Simulation summary

With r²SCAN, we obtain for the recoil ejection of OH from the surface of hydroxylated wurtzite ZnO(0001), with 5.6 bridging OH per nm² (OH recoiling as a unit along the outward normal, bound to the surface by 3 O–Zn bonds, its O initially 0.96 Å below the uppermost atom, 1.08 nm² supercell at 0 K) a mean oxygen-zinc bond length to the surface before the kick of 2.17 Å, a d(O-H) within the group, prior to the kick of 0.96 Å, a net Bader charge on the group before the kick of -0.70 e, a pre-kick Bader charge of the kicked O of -1.32 e and an average QTAIM charge of the Zn atoms directly bonded to it before the impulse of 1.31 e.